Calculated properties

* (101) surface of α-cristobalite SiO2 with a single-silanol density of 4.9 nm⁻², Si atom (in H3O3Si; bonded to 2 H and O, and to O of the surface) of the adsorbed product of the step O-SiH3* + O3 → O-SiH2(OOOH)* (earlier: SiH3(NiPr2) binds at O-H and loses NiPr2 as HNiPr2), coverage = 0.61/nm2: HSE06 ΔSCF on r2SCAN+rVV10 geometries (remark: not checked against measurements; the product may have lower forms) Si 2p3/2 CLS (reference: Si bonded to 3 H and N in SiH3(NiPr2) gas) 1.45 eV
* bare Ru(0001) slab, Si atom (bonded to 3 Cl and Si; one of 2 alike) of intact adsorbed Si2Cl6, coverage = 0.99/nm2: RPBE ΔSCF on r2SCAN+rVV10 geometries (remark: not checked against measurements; at best metastable, as a reacted form is lower) vacuum-referenced Si 2p3/2 binding-energy shift (work function of the adsorbate-free surface added) vs. gas-phase Si2Cl6 (Si bonded to 3 Cl and Si) -1.41 eV